Calculated properties

Task: estimate the LDA result for monoclinic Mg2Cd2Hg2TeS5 (space group C2, No. 5).
Answer: calculated band gap Eg 0.57 eV

Task: estimate the PET-OMAD-S (machine-learned potential) result for trigonal HfWSi2C4 (space group P3m1, No. 156).
Answer: cell volume per atom 12.2 A^3/atom

Q: What does r²SCAN give for Ti3Mo3Ge2Si (space group P-62m) (+2% uniaxial strain along [0001])?
A: The lattice parameter a is 6.957 Å, the cell parameter along the c axis is 3.339 Å, the crystallographic density Dx is 7.177 g cm⁻³, the average nearest-neighbour interatomic distance is 2.563 Å, the minimum first-shell coordination distance d_min of Ge is 2.615 Å and the longest Ge bond length in the first coordination shell is 2.734 Å.

Task: estimate the BLYP result for tetragonal Ti4TaRh3 (space group P4/mmm, No. 123) (fixed Ti4TaCu3 cell).
Answer: DOS near EF (about ±0.2 eV) 1.087 states/eV per atom

Q: What does GGA-PBEsol give for AlNbO4 (space group F-43m)?
A: The Poisson's ratio νH in the Hill approximation is 0.400, the polycrystalline P-wave velocity is 7.578 km s⁻¹, the transverse sound velocity vt of the polycrystalline aggregate is 3.097 km s⁻¹ and the θD^el is 363.8 K.

Task: estimate the r²SCAN result for tetragonal LuRh2PtB (space group P4/mmm, No. 123).
Answer: crystallographic density Dx 13.39 g cm⁻³, average nearest-neighbour interatomic distance 2.259 Å, lattice parameter a 4.179 Å, cell parameter along the c axis 4.167 Å and average Lu-site bond length (12 nearest neighbors) 2.952 Å

Q: What does HSE give for monoclinic Y2Se3 (diyttrium triselenide) (space group C2/m, No. 12) (+3% biaxial strain parallel to (001), zero out-of-plane strain)?
A: The lowest ω_opt(Γ) (< 0 if imaginary) is 65.97 cm-1.

Task: estimate the r²SCAN result for tetragonal BaCuGaSi2 (space group I-4m2, No. 119).
Answer: crystallographic density Dx 5.472 g cm⁻³, average nearest-neighbour interatomic distance 2.681 Å, lattice parameter a 4.441 Å, cell parameter along the c axis 10.06 Å and average Ga-site bond length (4 nearest neighbors) 2.565 Å

Task: estimate the vdW-DF-C09 result for hexagonal Cu3O (space group P6322, No. 182).
Answer: cell volume per atom 11.1 A^3/atom

Task: estimate the HSE result for rhombohedral LiFeSn2O6 (space group R3, No. 146) (remark: not the ground state; doubtful: the result may have an error that comes from the set-up or the analysis).
Answer: mean radius of the first coordination shell around the tin site 2.050 Å

Q: What does HISS give for tetragonal La3Zn2 (space group I4/mmm, No. 139)?
A: The calculated band gap Eg is 0.00 eV.

Q: What does HSE give for Rh2AgGa3 (space group P4/mmm) (remark: doubtful: it relaxed to a cell whose proportions differ from the given one's by over 8%)?
A: The calculated band gap Eg is 0.00 eV.

Q: What does r²SCAN give for In2Al5As7 (space group R3m) (on the lattice of In2Al5P7)?
A: The average nearest-neighbour interatomic distance is 2.394 Å and the average As-site bond length (4 nearest neighbors) is 2.427 Å.

Task: estimate the MACE-MPA-0 (machine-learned potential) result for rhombohedral YTi3Al8 (space group R3m, No. 160).
Answer: Hill-averaged shear modulus GH 71.68 GPa, E_Hill 178.7 GPa, C11 211.6 GPa, C12 70.49 GPa, C13 69.51 GPa and C33 216.6 GPa

Q: What does r²SCAN give for tetragonal CaHg2Zn2Se5 (space group I-4m2, No. 119)?
A: The cell volume per atom is 27.6 A^3/atom.

Q: What does r²SCAN give for CsAgAlF6 (space group C2)?
A: The lattice parameter a is 5.652 Å, the unit cell dimension b is 9.327 Å, the cell parameter along the c axis is 6.324 Å, the crystallographic density Dx is 3.804 g cm⁻³, the average nearest-neighbour interatomic distance is 1.974 Å and the cell angle beta (conventional cell) is 91.20 °.

Task: estimate the r²SCAN result for orthorhombic GdMoN3 (space group Cmcm, No. 63).
Answer: bulk elastic modulus 149 GPa

Task: estimate the r²SCAN result for tetragonal ordered Ta0.5Nb0.5CoSi (space group P-4m2, No. 115) (+0.75% (001) biaxial strain).
Answer: calculated band gap Eg 1.16 eV

Task: estimate the LDA result for tetragonal ordered Na0.5Li0.5GaSe2 (space group I-4, No. 82).
Answer: effective mass of electrons 0.22 m₀

Task: estimate the r²SCAN result for rhombohedral GaAlB3N5 (space group R3m, No. 160) (+1.5% (0001) biaxial strain).
Answer: out-of-plane strain ε⊥ for the (0001) orientation -0.387 %

Q: What does r²SCAN give for tetragonal MgHfN2 (space group I41/amd, No. 141)?
A: The cell volume per atom is 11.1 A^3/atom.

Q: What does HISS give for InGa3Sb2As2 (space group Amm2)?
A: The calculated minimum direct band gap is 0.561 eV and the harmonic average of the effective mass of holes over crystal directions is 0.106 m₀.

Task: estimate the HSE result for CaFe2Si2 (space group I4/mmm) (+2% uniaxial strain along [100]) (remark: doubtful; without LO-TO splitting).
Answer: maximum zone-center phonon frequency (no LO-TO splitting) 368 cm-1

Q: What does MACE-MPA-0 (machine-learned potential) give for orthorhombic ordered Mg0.25Cd0.75O (space group Pmmm, No. 47)?
A: The cell volume per atom is 12.7 A^3/atom.